CH3NC(CH3)NC* → CH2NC(CH3)NC* + H* on Ru(0001); r2SCAN+rVV10//rev-vdW-DF2 (remark: not checked against measurements); reaction energy E_rxn, non-interacting separate adsorbates: -0.37 eV
CH4* → CH3* + H* on Rh(211); RPBE//rev-vdW-DF2 (remark: not checked against measurements); reaction energy E_rxn, non-interacting separate adsorbates: -0.08 eV
amorphous HfAl2O5, reaction Hf-O + HF → Hf-F + H-O of one molecule with one Hf-O bond, at one 2.07 Å bond picked for a low product, with the attacked Hf bonded to 7 O, and the leaving O to 2 Al and 1 Hf at angles of 103° and 104° to the bond; rev-vdW-DF2 on r2SCAN+rVV10 geometries (remark: the same calculation in r2SCAN+rVV10 missed its lab check on reaction energies; a learned potential made the glass; other bonds change too; the search is unsure in glasses with a metal; the molecule splits at another bond first; the attacked bond doesn't fully break); overall reaction energy from the free gas molecule and guest-free glass to the product (negative if downhill): -1.03 eV
bare (110) face of molybdenum, reaction SiH3(NiPr2) → SiH3* + NiPr2* (SiH3(NiPr2) = (diisopropylamino)silane), 1.12 nm² cell; r2SCAN+rVV10 (remark: not checked against measurements); energy of the adsorbed products relative to the separated reactants: -3.34 eV
the reaction CH3CH2CH2CH2* → CH3CH2CH2CH* + H* on Al-terminated γ-TiAl(110); optB88-vdW//rev-vdW-DF2 (remark: not checked against measurements); reaction energy E_rxn, non-interacting separate adsorbates: -0.43 eV
SiI3CH3_ads → SiI2CH3_ads + I_ads on silicon-terminated NbSi2(10-12); rev-vdW-DF2 (remark: not checked against measurements; an adsorbed state has a lower form, perhaps behind a barrier); reaction energy E_rxn, non-interacting separate adsorbates: -1.48 eV
amorphous SiO2 with 4.1 OH per 100 Å² of surface, reaction O-H* + B2H6 → O-BH2* + BH3* + H2 (with further changes of bonds), 1.45 nm² cell; rev-vdW-DF2//r2SCAN+rVV10 (remark: not checked against measurements; one patch of a glass that a learned potential made; the slab has a lower form); ΔE, separated reactants → separated products, annealed surface: -0.18 eV
AlH2I* dissociation to AlH2* + I* on the CoAl(110) surface exposing both Al and Co; r2SCAN+rVV10//rev-vdW-DF2 (remark: this method puts whole depositions too far uphill; the slab's lower magnetic state isn't used); reaction energy E_rxn, non-interacting separate adsorbates: -0.17 eV
reaction of adsorbed MoO(OH)Cl2 with adsorbed H to form adsorbed MoOCl2 and adsorbed H2O on the Si-terminated (110) facet of Mo3Si; RPBE//rev-vdW-DF2 (remark: this method puts whole depositions too far uphill); reaction energy E_rxn, non-interacting separate adsorbates: 0.03 eV
bare Si(001)-(2×1) surface, biaxial strain −1.5%, reaction N (adatom) + Si (top layer) → N (top layer) + Si (adatom) (an adatom's exchange into the top layer), 2.29 nm² cell; rev-vdW-DF2//r2SCAN+rVV10 (remark: not checked against measurements); energy change of the reaction: 0.33 eV; ΔEr to the product at the lowest-energy site found: 0.17 eV
a-Si3N4 with 4.3 NH2/nm² and 4.3 NH/nm², reaction NH2* + MeSO3H → O3SMe* + NH3 (MeSO3H = methanesulfonic acid), 1.16 nm² cell; r2SCAN+rVV10 (remark: not checked against measurements; its edge-sharing tetrahedra may be unusually reactive; one patch of a glass that a learned potential made; the slab has a lower form); energy of the adsorbed products relative to the separated reactants: -1.37 eV; overall energy change of reaction from isolated reactants to isolated products: -1.02 eV; desorption energy of the gaseous by-product: 0.35 eV
(2×1) Si(100) with F on every dimer atom, one each, etch step (*Ge)(*Si)SiF2 → the surface without it + SiF2(g) (SiF2 leaving; once the site has reacted with 1 F2; Ge in place of one of the site's Si neighbours), 1.18 nm² cell; rev-vdW-DF2//r2SCAN+rVV10 (remark: not checked against measurements); reaction energy with the products still adsorbed: 2.09 eV